DFT results

YSc5Al4 (space group P4/mmm) by PET-OMat-S (machine-learned potential) (remark: without LO-TO splitting) => highest optical phonon frequency at Γ 278 cm-1
ZnCdSe₂ (space group P3m1, No. 156), superlattice, 1/1 stacking by LDA => atomic volume 24.2 Å³/atom